DFT results

We ran r²SCAN on β′-AuZn (+4.5% shear deformation between [001] and [110]) (remark: without LO-TO splitting) and found that its highest phonon wavenumber at q = 0 (without LO–TO splitting) is 157 cm^-1.
When orthorhombic Zr<sub>3</sub>TiO<sub>8</sub> (C222) is calculated with PET-OMat-S (machine-learned potential), the mean atomic volume is 13.9 Å³/atom.
When cubic Pb<sub>3</sub>SnO (Pm-3m) is calculated with WC, the mean atomic volume is 25.4 Å³/atom.
When antifluorite Mg<sub>2</sub>Pb (+2% uniaxial strain parallel to [110]) is calculated with r2SCAN+D3(BJ), the average DOS within approximately ±0.2 eV of the Fermi level is 0.044 states/eV per atom, the elastic strain energy is 2.294 meV/atom and the tension-positive uniaxial stress is 1.368 GPa.
We ran PBEsol on TiW2 (Fmmm) and found that its average DOS within approximately ±0.2 eV of the Fermi level is 0.981 states/eV per atom, its Fermi velocity averaged over the Fermi surface is 4.657 10⁵ m/s, its direction-averaged Drude plasma frequency is 6.861 eV and its direction-averaged resistivity scaling figure of merit (ρ<sub>0λ</sub>) is 6.144 10⁻¹⁶ Ω m².
When monoclinic VPtTe<sub>4</sub> (P2/m) is calculated with MACE-MPA-0 (machine-learned potential), the mean atomic volume is 27.2 Å³/atom.
We ran HSE06@PBE on tetragonal Na<sub>2</sub>SnPbI<sub>6</sub> (P4/m) and found that its calculated VBM–CBM gap is 1.49 eV.
We ran PBE+D3(BJ) on orthorhombic SrPbAsBr (Pmm2) and found that its formation enthalpy is -0.82 eV atom⁻¹.
We ran GFN1-xTB (tight binding) on Ga3AlAs4 (P3m1) (+0.75% uniaxial strain along [0001]) (remark: without LO-TO splitting) and found that its highest phonon wavenumber at q = 0 (without LO–TO splitting) is 324 cm^-1.
When cubic Na<sub>3</sub>SI (Pm-3m) (starting from the Pm-3m structure) is calculated with PBE, the calculated VBM–CBM gap is 2.48 eV.
We ran PET-MAD-S 1.6 (machine-learned potential) on thortveitite-type In<sub>2</sub>Si<sub>2</sub>O<sub>7</sub> (-2% equibiaxial strain in (001)) and found that its elastic strain energy is 6.621 meV/atom and its average of the two in-plane principal stresses (tension taken as positive) is -4.520 GPa.
We ran WC on Ge2SiN4 (I-42d) (remark: doubtful: it includes the strain energy of another functional's geometry) and found that its formation enthalpy is -0.54 eV atom⁻¹.
When rhombohedral Mg<sub>2</sub>LaCo<sub>9</sub> (R-3m) is calculated with LAK, the average DOS within approximately ±0.4 eV of the Fermi level is 0.828 states/eV per atom.
We ran PBE on tetragonal Ta (P4<sub>2</sub>/mnm) (+0.5% equibiaxial strain in (001)) and found that its strain perpendicular to the (001) plane is -0.483 %.
We ran PBE+U on orthorhombic GdCr<sub>4</sub>Cu<sub>3</sub>O<sub>12</sub> (Immm) and found that its formation enthalpy is -2.02 eV atom⁻¹.
When TiV2NbO8 (Pmmm) is calculated with RPBE, the net magnetic moment μ is 0.23 Bohr magnetons per atom.